Formula & System & Method & Remark & Energy of reaction with all species adsorbed separately [eV] \\
\hline
surface reaction AlH$_2$(CH$_2$CHCH$_2$)_ads → AlH$_2$_ads + CH$_2$CHCH$_2$_ads at the Al/Ir-terminated (110) surface of IrAl & - & optB88-vdW//rev-vdW-DF2 & this method puts whole depositions too far uphill; a bond is so stretched that an adsorbate may be little more than its pieces & -0.29 \\
the reaction CH3OH* + Br* → CH3O* + HBr* on Mo(321) & - & r2SCAN+rVV10//rev-vdW-DF2 & not checked against measurements & 1.12 \\
loss of one I atom from adsorbed AlHI$_2$ to the Al/Ni-terminated NiAl(110) surface, leaving AlHI* and I* & - & r2SCAN+rVV10//rev-vdW-DF2 & this method puts whole depositions too far uphill & -0.19 \\
the reaction H2* → 2 H* on Rh(111) precovered with 13.9 H per nm² & 1.01 nm² cell & r2SCAN+rVV10//rev-vdW-DF2 & not checked against measurements; the slab's lower magnetic state isn't used & -0.81 \\